Formula & Symmetry & Case & Functional & d_min(K–Ga), q = +1 [Å] \\
\hline
luzonite Ga3AlAs4 & P-43m & interstitial K, an ordered alloy & r²SCAN & 2.71 \\